GGA-PBEsol predicts that wurtzite GaN doped with 16.7% Y on the cation sites (film orientation (0001), 0% biaxial strain, single quasi-random Ga40Y8N48 supercell, mono-domain) (remark: the same calculation in r2SCAN+rVV10 missed its lab check) has a substrate-clamped piezoelectric constant d33,f in the out-of-plane direction of 5.05 pm/V.
PBE0-D3(BJ) predicts that the gas-phase reaction CuCl(thf) → CuCl + THF (thf: tetrahydrofuran) has a length of the Cu-O bond to the dissociating ligand before dissociation of 1.907 Å, a sum of Wiberg-Mayer bond orders to the leaving ligand of 0.23, a relaxed force constant of the breaking bond of 150 N/m, a total Bader charge of the departing ligand in the reactant complex of 0.09 e and a vertical electronic dissociation energy (unrelaxed fragments) of 142 kJ/mol.